Simulation summary

With PBE+D3(BJ), we obtain for monoclinic NaOH (010) (6.7 Å slab) (remark: doubtful: it includes the strain energy of another functional's geometry) a surface energy of 0.60 J/m2.